DFT results

- yttrium indium oxide YInO3 (space group P6_3cm): LDA (remark: doubtful: it includes the strain energy of another functional's geometry) formation energy -2.93 eV per atom
- Y5ScP2As3Sb (space group Cm): PBEsol longitudinal wave velocity of the polycrystalline aggregate 5.321 km s⁻¹, vt (polycrystal) 3.112 km s⁻¹, Debye temperature ΘD from the average sound velocity 359.5 K
- orthorhombic Cd2SnO4, Al_Sn defect, sublattice concentration 1/4: r2SCAN+rVV10 energy of substitution -0.97 eV
- BiAs3 (space group R-3m), (0001) surface, 11.0 Å film: PBEsol surface energy 0.24 J m-2
- intermetallic CuAgSn8 (space group C222): revTPSS density of states within about 0.4 eV of the Fermi energy 0.450 states/eV per atom
- strontium cobalt silicide SrCoSi (space group P4/nmm): r2SCAN+rVV10 formation energy -0.43 eV per atom
- CaScTiPt2 (space group I-4m2), (100) surface, 13.1 Å film: r2SCAN density of states within about 0.2 eV of the Fermi energy 0.950 states/eV per atom
- AuAlSeS (space group Cm): PBEsol formation energy -0.62 eV per atom
- calcium platinum fluoride CaPtF6 (space group R-3), Cd_Ca defect, sublattice concentration 1/4: r2SCAN energy of substitution 5.35 eV
- Ca2AgO6At (space group R3), neutral At-on-Ag antisite, 40-atom cell, from the pure elements: r2SCAN E_f -1.12 eV
- chromium palladium carbide Cr2Pd2C (space group R-3m), (10-11) face, 9.6 Å thick film: r2SCAN+rVV10 (remark: doubtful: it includes the strain energy of another functional's geometry) surface energy 1.86 J m-2
- lanthanum copper aluminum silicide LaCuAlSi2 (space group I-4m2), V_Al^{0} defect, 25-atom cell, μi = μi(pure element): PET-OMat-S (machine-learned potential) E_f 0.28 eV